MgScNb2N4 (P2/m), neutral scandium on the magnesium site, 32-atom supercell, referenced to the pure elements by PBEsol → defect formation energy -2.29 eV
BaCaZnSe3 (Cmcm), neutral barium vacancy defect, 36-atom supercell, referenced to the pure elements by r²SCAN+D3(BJ) → defect formation energy 7.48 eV
NbW7 (R-3m), neutral niobium vacancy defect, Nb-rich case, periodic cell with 32 atoms by r²SCAN+D3(BJ)+SOC (remark: doubtful: it includes the strain energy of another functional's geometry) → defect formation energy 4.45 eV
La2CoCuC (P4/mmm), neutral cobalt vacancy defect, 30-atom supercell, referenced to the pure elements by r2SCAN → defect formation energy 2.84 eV
TaMo4CN4 (P3m1), neutral tantalum on the molybdenum site (site 1 of 4), 40-atom supercell, referenced to the pure elements by HSE06 (remark: doubtful: it includes the strain energy of another functional's geometry) → defect formation energy -2.45 eV
YPtAu2 (I-4m2), neutral gold vacancy defect (site 2 of 2), 36-atom supercell, referenced to the pure elements by SOGGA (remark: doubtful: it includes the strain energy of another functional's geometry) → defect formation energy 1.62 eV
Sr3Ti2AlO9 (P-3m1), neutral oxygen vacancy defect (next to 2 Ti), 45-atom supercell, referenced to the pure elements by r2SCAN (remark: doubtful) → defect formation energy -0.06 eV
Cd2Zn2SeTe3 (Pm), neutral oxygen interstitial, 32-atom supercell, referenced to the pure elements by BEEF-vdW (remark: doubtful: it includes the strain energy of another functional's geometry) → defect formation energy -0.24 eV
Rb2MgFeH6 (P-3m1), neutral iron self-interstitial, 60-atom supercell, referenced to the pure elements by PBEsol → defect formation energy 3.54 eV
Ge7S3Se2Te2 (Cm), neutral Se-on-Te antisite (site 2 of 2), 42-atom cell, from the pure elements by HSE06 (remark: doubtful: it includes the strain energy of another functional's geometry) → defect formation energy -0.49 eV
ScIn4GaN6 (P3), neutral Ga-on-In antisite (site 1 of 2), 36-atom cell, from the pure elements by LDA (remark: doubtful: it includes the strain energy of another functional's geometry) → defect formation energy -0.91 eV
YAgAl (P-6m2), neutral yttrium vacancy defect (site 1 of 2), 36-atom supercell, referenced to the pure elements by PET-MAD-S 1.6 (machine-learned potential) (remark: doubtful: a label or description may not fit the structure that was computed) → defect formation energy 3.12 eV